Li diffusion in fcc Rh (bulk)
functional: DFT-r2SCAN
remark: this method missed its lab check
activation energy including any defect formation: 3.46 eV

Mg diffusion along the Σ13 (320)[001] symmetric tilt grain boundary in fcc Cu
functional: DFT-PBEsol
remark: the same calculation in r2SCAN missed its lab check
activation energy including any defect formation (along [001]): 1.47 eV
activation energy including any defect formation (along [2-30]): 1.82 eV
activation energy in the easiest direction minus the bulk's: -0.40 eV
activation energy in the easiest direction minus the bulk's, plus the segregation energy: -1.15 eV